Computed values

- clean Ru(0001) vs. SiOCH modelled as methylated a-SiO2 with 2.8 Si-CH3/nm² and 1.4 OH/nm², initial uptake of tricarbonyl(trimethylenemethane)ruthenium after the inhibitor 1,3-dimethylimidazol-2-ylidene (100 Pa; a full layer wherever it stays), precursor at 10 Pa: transition-state theory on optB88-vdW//r2SCAN+rVV10 (no better than guessing on published processes) (remark: r2SCAN+rVV10 missed its lab check on sticking probabilities; first steps on ideal surfaces, not a film's selectivity; one patch of a glass that a learned potential made; the limits are for a further step that takes 1 s or no time; the slab may have a lower form; this approach missed its lab check on selectivity; uptake on Ru(0001) may be too low; uptake on SiOCH may be too low) lower bound on log10(r_uptake on Ru(0001) / r_uptake on SiOCH) at 150 °C -41.1, lower bound on log10(r_uptake on Ru(0001) / r_uptake on SiOCH) at 250 °C -33.5, lower bound on log10(r_uptake on Ru(0001) / r_uptake on SiOCH) at 350 °C -28.2, upper limit of log10 of the uptake rate on Ru(0001) over that on SiOCH at 150 °C -37.9, upper limit of log10 of the uptake rate on Ru(0001) over that on SiOCH at 250 °C -31.9, upper limit of log10 of the uptake rate on Ru(0001) over that on SiOCH at 350 °C -24.7